First-principles data

[r²SCAN] amorphous InGaZnO4 of low density (5.24 g/cm³), Ga atom (bonded to 4 O; 3.73 Å from the defect) at an O vacancy (charge 0; the missing O was bonded to 2 Ga and 2 Zn; nearest metals Ga at 1.5 Å, Ga at 1.6 Å, Zn at 2.5 Å, Zn at 3.3 Å and Zn at 3.6 Å) (remark: such values missed their lab check; a learned potential made the glass): ⁷¹Ga NMR quadrupolar coupling parameter C_Q = -11.4 MHz, quadrupole asymmetry parameter η = 0.44
[harmonic transition-state theory on r²SCAN+rVV10//rev-vdW-DF2] Al(N(CH₃)₂)2I* → Al(N(CH₃)₂)I* + N(CH₃)₂* on the Al-terminated γ-TiAl(110) surface (remark: the same calculation in rev-vdW-DF2 missed its lab check on barriers; the slab's lower magnetic state isn't used): log10 of the rate constant of the forward reaction in s⁻¹ at 200 °C = 4.5, log10 of the rate constant of the forward reaction in s⁻¹ at 300 °C = 6.1, log10 of the rate constant of the forward reaction in s⁻¹ at 400 °C = 7.1, log10 of the site-normalized backward rate constant in s⁻¹ at unit coverages, 300 °C = 5.8, log10 of the fraction of gas-phase collisions with the surface that lead to reaction at 300 °C = 0.0
[PBEsol ΔSCF on r²SCAN+rVV10 geometries] pristine Ru(0001), C atom (in C12H10Mo; bonded to H, 2 C and Mo, and to Ru of the surface) of reacted Mo(C6H6)2 (split into C12H10Mo (on Ru) and 2 × H (on Ru)), θ = 0.99 nm⁻² (remark: not checked against measurements; other products may be lower): core-level C 1s binding-energy shift (relative to C bonded to H, 2 C and Mo in gaseous Mo(C6H6)2, after adding the adsorbate-free surface's work function) = -0.63 eV
[HSE06] nitrogen vacancy near the SiO₂/GaN(1-100) interface, 6.2 Å inside the GaN layer from interface no. 2, 4-fold Ga coordination (remark: one site in one model): net spin moment, q = +2 = 1 Bohr magnetons, shortest distance between Ga atoms on opposite sides of the vacancy, charge state +2 = 3.46 Å, largest local magnetic moment by Hirshfeld analysis, on Ga, charge state +2 = 0.16 Bohr magnetons
[ωB97M-V//r²SCAN+rVV10] Mo(CO)₆/monoclinic HfO₂(-111) adsorption system, bare surface, associative (non-dissociative) adsorption at 0.76 nm⁻² (remark: not checked against measurements): adsorption energy, negative when adsorption is favourable = -1.34 eV
[transition-state theory on optB88-vdW//r²SCAN+rVV10] methylated amorphous SiO₂ with 2.8 × 10¹⁴ Si-CH₃/cm² and 1.4 × 10¹⁴ OH/cm² (SiOCH model), reaction O-H* + AlEt3 → O-AlEt2* + C2H6 (AlEt3 = triethylaluminium), at a gas pressure of 10 Pa, in a 1.45 nm² simulation cell (remark: not checked against measurements; one patch of a glass that a learned potential made; the slab may have a lower form): E_a for desorption of the gaseous product (Arrhenius, 250 °C) = 0.44 eV, 250 °C desorption rate constant of the gaseous product, as log10(k/s⁻¹) = 10.7
[r²SCAN] amorphous 10:1:1 indium-gallium-zinc oxide, 11 O atoms (those within 4 Å of the defect) at an O vacancy (charge +2; the missing O was bonded to 4 In; nearest metals In at 2.2 Å, In at 2.5 Å, In at 2.6 Å, In at 2.6 Å and In at 3.7 Å) (remark: not checked against measurements; a learned potential made the glass; without the cell's charged background, about 0.2 eV higher per unit of positive charge): mean O 1s binding energy shift in the initial-state approximation, relative to the same atoms without the defect = 0.28 eV
[CCSD(T)//ωB97X-D3(BJ)] the gas-phase dissociation AlMeEt → AlEt + CH3 (remark: not checked against measurements): energy required to break the bond at T = 0 K = 1.86 eV
[B2GP-PLYP-D3(BJ)//ωB97X-D3(BJ)] gas-phase dissociative electron attachment e⁻ + Si(NMe2) → Si + NMe2⁻ (remark: not checked against measurements): 0 K thermochemical threshold energy = 3.47 eV
[r²SCAN] aluminum (Al) (Fm-3m), [211] tensile deformation with full transverse and shear relaxation: initial modulus of elasticity = 117 GPa
[LAK on r²SCAN geometries] amorphous In-Zn oxide (In:Zn = 1:3), O atom (bonded to 1 In and 3 Zn; 3.81 Å from the defect) at interstitial H (charge +1; as a hydroxyl; nearest metals Zn at 2.5 Å, Zn at 2.5 Å, Zn at 2.6 Å, Zn at 2.6 Å and Zn at 2.6 Å) (remark: such values missed their lab check; a learned potential made the glass; includes a lasting rearrangement of the glass): oxygen-17 quadrupolar coupling C_Q = -2.92 MHz
[ωB97M-V//ωB97X-D3(BJ)] gas-phase dissociative ionization e⁻ + SbH2(SMe) → SbH(SMe) + H⁺ + 2 e⁻ (remark: not checked against measurements): 0 K thermochemical threshold energy = 16.10 eV
[r²SCAN on r²SCAN+rVV10 geometries] ZrO₂(-111) (monoclinic, hydroxylated, bridging OH at 4.5 nm⁻²), surface Zr atom (bonded to 6 O, and to N of the adsorbate; 1.5 Å below the adsorbate-free surface's top heavy atom) beside reacted Hf(NEtMe)4 (turned into C12H33HfN4 (with H from the slab, on O and Zr)), θ = 0.75 nm⁻² (remark: other products may be lower): initial-state Bader charge of Zr (no core hole) = 2.62 e, QTAIM charge of Zr in the presence of the core hole, including the hole's charge = 2.62 e
[r²SCAN] β-gallium oxide (C2/m), Nᵢ, spin magnetic moments of 2 and 1 μB in charge states +1 and 0, respectively, metastable in charge state +1 (remark: the host also self-traps holes; from an extrapolated curve; such barriers missed their lab check, and real ones can be far lower): classical h⁺ capture barrier (CCD curve crossing, q_initial = 0) = 0.01 eV
[HSE06 band edges on the r²SCAN+rVV10 line-up] zero-bias MIM junction of FE Hf₀.₅Zr₀.₅O₂(111) (Pca2_1) with Ru(0001) on both sides, 6 cation planes thick, ordered alloy, at +2% biaxial strain, hcp Ru strained to fit the film, abrupt single-domain model, polarization counted from cubic fluorite (remark: this method missed its lab check): electron injection barrier at the electrode from which the polarization points away = 2.27 eV, electron barrier height for polarization directed toward the interface = 2.45 eV, p-type Schottky barrier with polarisation pointing away from the interface = 3.40 eV, Φ_p (P pointing toward the interface) = 3.21 eV
[optB88-vdW//rev-vdW-DF2] decomposition of surface-bound BCl₃ to surface-bound BCl₂ and chlorine adatom on W(110) (remark: not checked against measurements): reaction energy E_rxn, non-interacting separate adsorbates = -0.86 eV
[HISS] Cl occupying the oxygen site in amorphous 2:1:1 In-Ga-Zn oxide, O site, originally CN = 3 with r(O–Ga) = 1.83, 1.84 Å and r(O–Zn) = 2.03 Å, E_C − E_F = 0, w.r.t. ½Cl₂ and ½O₂ (remark: a learned potential made the glass; not checked against measurements; one site in one model): charged-state formation energy (q = +1) = 2.62 eV, charged-state formation energy (q = -1) = 3.81 eV
[PBEsol on r²SCAN+rVV10 geometries] TiO₂ (anatase, 8 f.u. cell, 6 Hf in place of Ti), single stress-free SQS cell, C2/m, axes as in undistorted anatase, a ≤ b (remark: not checked against measurements): mean Ti Born charge Z* parallel to a = 5.84 e, average Z*_bb(Ti) = 5.73 e, average dynamical effective charge of titanium in the c direction = 4.95 e, mean Hf Born charge Z* parallel to a = 5.47 e, average Z*_bb(Hf) = 5.47 e, average dynamical effective charge of hafnium in the c direction = 5.13 e
[ωB97X-D3(BJ)] gaseous ZrCpF3⁻, doublet, anion of: (cyclopentadienyl)trifluorozirconium: Hirshfeld charge q(Zr) = 0.47 e, Cp ligand charge (Hirshfeld) = -0.37 e, minimum Hirshfeld charge on a single F atom = -0.38 e, Hirshfeld charge of the most positive fluorine atom = -0.36 e, Hirshfeld N_α − N_β for the Zr atom = 0.74, Hirshfeld spin population of the cyclopentadienyl (Cp) group = 0.17
[r²SCAN] N vacancy close to the Si₃N₄/GaN interface for the two polar orientations of GaN, 4.0 Å deep in a-Si₃N₄ on N-face GaN (000-1), interface 2, 3 Si neighbours (remark: one site in one model; the defect moves or rebonds away from this site; the same calculation in HSE06 missed its lab check): effective electron correlation energy, U_eff, of the defect in charge state 0 = -1.10 eV
[scalar-relativistic r²SCAN] neutral W atom interacting with a neutral Pt atom in vacuum, lowest state found, V(r)/(Z_1Z_2e²/4πε_0r) (remark: not checked against measurements; lacks spin-orbit coupling, which matters here): V(r)/[Z₁Z₂e²/(4πε₀r)] at a separation of 1.1 Å = 0.00239, V(r)/[Z₁Z₂e²/(4πε₀r)] at a separation of 1.2 Å = 0.00158, V(r)/[Z₁Z₂e²/(4πε₀r)] at a separation of 1.3 Å = 0.00104, V(r)/[Z₁Z₂e²/(4πε₀r)] at a separation of 1.4 Å = 0.000664, V(r)/[Z₁Z₂e²/(4πε₀r)] at a separation of 1.5 Å = 0.000405, V(r)/[Z₁Z₂e²/(4πε₀r)] at a separation of 1.6 Å = 0.000226
[harmonic transition-state theory on rev-vdW-DF2] reaction AlI₃* + RhCl₃* → AlClI₃* + RhCl₂* on the Al/Rh-terminated RhAl(110) surface (remark: this method missed its lab check on barriers; close to its periodic image, so may depend on the cell's size; further bonds break past the saddle): log₁₀(k_1/s⁻¹), forward step, per site with θ = 1 for each adsorbed reactant, T = 200 °C = 10.2, log₁₀(k_1/s⁻¹), forward step, per site with θ = 1 for each adsorbed reactant, T = 300 °C = 10.5, log₁₀(k_1/s⁻¹), forward step, per site with θ = 1 for each adsorbed reactant, T = 400 °C = 10.7, log10 of the site-normalized backward rate constant in s⁻¹ at unit coverages, 300 °C = 6.5
[r²SCAN-D4//ωB97X-D3(BJ)] gas-phase dissociation Ru(C2Me2)(CO)4 → Ru(CO)4 + MeC≡CMe, C2Me2: 2-butyne (remark: not checked against measurements): energy required to break the bond at T = 0 K = 1.13 eV
[rev-vdW-DF2] Mo(PF₃)₃ on the Si-terminated (110) surface of Mo₃Si (remark: this method missed its lab check): E_form using solid Mo and HF, PH₃ and H₂ gases as references = -7.48 eV